Calculated properties

At the r2SCAN-D4//ωB97X-D3(BJ) level, the product complex for the gas-phase ligand-exchange reaction WH3Br2 + SiH4 → WH4Br + SiH3Br (doublet) (remark: not checked against measurements; strong spin-orbit coupling is left out) shows an enthalpy minus the summed enthalpies of the isolated reactants, all at 298 K of -20.6 kJ/mol.
At the PBE0-D3(BJ)//ωB97X-D3(BJ) level, the reactant complex of the gas-phase protolysis Cu(dmap)2 + CH3CH(CH3)OH → Cu(CH3CH(CH3)O)(dmap) + Hdmap (doublet; Hdmap: 1-dimethylamino-2-propanol, dmap: 1-dimethylamino-2-propoxide) (remark: not checked against measurements) shows an enthalpy minus the summed enthalpies of the isolated reactants, all at 298 K of -51.6 kJ/mol.
At the r2SCAN-D4//ωB97X-D3(BJ) level, the prereaction complex for gas-phase formation of Al(CH3)2(PH2) and H2 from AlH(CH3)2 and PH3 by protonolysis (singlet) (remark: not checked against measurements) shows an enthalpy minus the summed enthalpies of the isolated reactants, all at 298 K of -51.0 kJ/mol.
At the r2SCAN-D4//ωB97X-D3(BJ) level, the product complex of the gas-phase reaction Nb(N(CH3)2)5 + Si2H6 → Nb(N(CH3)2)4(SiH3) + SiH3N(CH3)2 (silylation) (singlet) (remark: not checked against measurements) shows an enthalpy minus the summed enthalpies of the isolated reactants, all at 298 K of 1.4 kJ/mol.
At the PBE0-D3(BJ)//ωB97X-D3(BJ) level, an intermediate in the gas-phase ligand-exchange reaction NbI5 + Al(C2H5)3 → Nb(C2H5)I4 + Al(C2H5)2I (singlet, with both the old and the new bonds) (remark: not checked against measurements) shows an enthalpy minus the summed enthalpies of the isolated reactants, all at 298 K of -64.3 kJ/mol.
According to PBE0-D3(BJ)//ωB97X-D3(BJ), the reactant complex of the gas-phase abstraction Pt(CH3)2(CO)2 + O → Pt(CH2)(CH3)(CO)2 + OH (triplet) (remark: not checked against measurements) has an enthalpy minus the summed enthalpies of the isolated reactants, all at 298 K of -44.5 kJ/mol.
At the r2SCAN-D4//ωB97X-D3(BJ) level, the reactant complex of the gas-phase silylation Ni(tmeda)Cl2 + SiHCl3 → Ni(SiCl3)(tmeda)Cl + HCl (triplet; tmeda: tetramethylethylenediamine) (remark: not checked against measurements) shows an enthalpy minus the summed enthalpies of the isolated reactants, all at 298 K of -19.3 kJ/mol.
According to PW6B95-D3(BJ)//ωB97X-D3(BJ), the reactant complex of the gas-phase ligand exchange WO2Cl2 + Al(N(CH3)2)3 → WO2(N(CH3)2)Cl + Al(N(CH3)2)2Cl (singlet) (remark: not checked against measurements) has an enthalpy minus the summed enthalpies of the isolated reactants, all at 298 K of -164.1 kJ/mol.
According to ωB97M-V//ωB97X-D3(BJ), the product complex of the gas-phase ligand exchange GaH2(CH3) + AlH3 → GaH3 + AlH2(CH3) (singlet) (remark: not checked against measurements) has an enthalpy minus the summed enthalpies of the isolated reactants, all at 298 K of -134.6 kJ/mol.
According to PW6B95-D3(BJ)//ωB97X-D3(BJ), an intermediate of the gas-phase ligand exchange Cu(acac)2 + Al(C2H5)3 → Cu(C2H5)(acac) + Al(C2H5)2(acac) (doublet, with both the old and the new bonds; acac: acetylacetonate) (remark: not checked against measurements) has an enthalpy minus the summed enthalpies of the isolated reactants, all at 298 K of -93.5 kJ/mol.
According to ωB97M-V//ωB97X-D3(BJ), an intermediate of the gas-phase ligand exchange WO2Cl2 + BBr3 → WO2BrCl + BBr2Cl (singlet, whose only reacting bonds are the old W-Cl and the new W-Br, off the path) (remark: not checked against measurements) has an enthalpy minus the summed enthalpies of the isolated reactants, all at 298 K of -99.0 kJ/mol.
According to ωB97M-V//ωB97X-D3(BJ), the reactant complex of the gas-phase ligand exchange In(CH3)3 + SiCl(CH3)3 → In(CH3)2Cl + Si(CH3)4 (singlet) (remark: not checked against measurements) has an enthalpy minus the summed enthalpies of the isolated reactants, all at 298 K of -29.6 kJ/mol.